Computed values

ωB97M-V with measured sublimation enthalpies and rev-vdW-DF2's formation energy of the solid gives the reaction TiCpCl3(g) + 17 AlH(CH3)2(g) → TiAl(s) + 13 Al(CH3)3(g) + 3 AlCl(g) + 7/2 H2(g) (remark: this method missed its lab check) a reaction enthalpy at 298 K of -5.63 eV.